Calculated properties

Crystal  Symmetry  Case  Functional  Remark  Result  experiment
V4AlB5  Amm2  at 4.5 GPa  r2SCAN  -  electronic density of states near the Fermi level (within about 0.2 eV) 0.438 states/eV per atom  -
ReRuFeAl  F-43m  -  PBEsol  -  magnetic moment per atom 0.41 Bohr magnetons per atom  -
AuCl3  P21/c  -0.5% uniaxial strain along [100]  HSE06+D3  -  longest Cl bond length in the first coordination shell 2.346 Å; mean transverse strain ε_trans 0.091 %  -
Nb2Co3Al3  P4mm  -  GAM  -  calculated energy gap 0.00 eV  -
LiAlS2  R-3m  -  WC  -  average electron effective mass 0.50 m_e  -
Ir3Zn4  R-3m  -  HISS  -  calculated energy gap 0.00 eV  -
CaHgGe  P63/mmc  -  SCAN  doubtful: it includes the strain energy of another functional's geometry  ΔEf -0.60 eV per atom  -
Sb4SSe3Te2  R3m  -2% biaxial strain in the (0001) plane  r2SCAN+rVV10  -  calculated energy gap 0.52 eV  -
Hf2TiN  Cmmm  on the lattice of Hf2ZrN  PBEsol  -  B0 106 GPa  -
Au5Al  P4/mmm  +1.6% biaxial strain in the (001) plane  SevenNet-l3i5 (machine-learned potential)  -  volume per atom 18.1 Å3/atom  -
Rb4Te3Se  Pm  +3% biaxial strain in the (001) plane  GLLB-SC  -  calculated minimum direct band gap 2.288 eV  -
Sr3SiO  Pnma  +1.2% biaxial strain in the (001) plane  PBEsol  -  harmonic average of the effective mass of holes over crystal directions 0.189 m_e; energy relative to the unstrained structure 1.967 meV/atom; mean in-plane stress σ∥ (positive = tensile) 1.079 GPa  -
Fe3SnS2  P63/mmc  -  HSE06  doubtful: it includes the strain energy of another functional's geometry  ΔEf 0.03 eV per atom  -
Hf2RuPdP2  Ama2  -  MACE-MPA-0 (machine-learned potential)  -  volume per atom 17.7 Å3/atom  -
scheelite-type PbWO4  I41/a  -  LC-ωPBE  -  calculated minimum direct band gap 9.390 eV  band gap = 3.9 eV (scheelite)
Li2Ti3TaO8  P4332  -  PBEsol  -  Poisson's ratio (Voigt–Reuss–Hill average) 0.299; longitudinal sound velocity vl (polycrystalline) 6.451 km s⁻¹; isotropic aggregate VS 3.454 km s⁻¹; elastic Debye temperature θD 520.7 K  -
GeBr4  I-42m  at 6 GPa  mTASK  -  calculated minimum direct band gap 3.978 eV  -
LuSeO3F  P-1  -  MN15  -  E_onset (α = 10 μm⁻¹) 7.496 eV; reflectance R at λ = 589 nm 6.998 %; refractive index n (λ = 589 nm) 1.719; extinction coefficient κ (λ = 589 nm) 0.000; refractive index n (λ = 193 nm) 1.957; extinction coefficient κ (λ = 193 nm) 0.000  -
Ge2Sb2Se5  Cm  +1.5% uniaxial strain along [100]  r2SCAN  doubtful: the cells may differ in a second way, such as a distortion that only some of them made, so their differences needn't come from the stated change  volume per atom 26.7 Å3/atom  -
La2Mn3ZnSn4  P-4m2  -  r2SCAN  not the ground state  electronic density of states near the Fermi level (within about 0.2 eV) 0.483 states/eV per atom; spin polarisation in the vicinity of the Fermi level -56.93 %; largest single-site spin moment (m_max) 3.756 μ_B  -
Ir7Pt  Fmm2  +3% uniaxial strain along [001], other dimensions held  LDA  -  electronic density of states near the Fermi level (within about 0.2 eV) 1.376 states/eV per atom  -
TaWMoN3  R3  -0.75% uniaxial strain along [0001]  r2SCAN  -  electronic density of states near the Fermi level (within about 0.4 eV) 0.408 states/eV per atom; energy relative to the unstrained structure 1.278 meV/atom; longitudinal stress in uniaxial tension (+) or compression (−) -5.129 GPa  -
V3AuN  P4/mmm  on the lattice of Mn3AuN  MGGAC  -  electronic density of states near the Fermi level (within about 0.4 eV) 0.828 states/eV per atom  -
monoclinic BaBiO3  C2/m  -  rSCAN  -  calculated minimum direct band gap 1.441 eV  -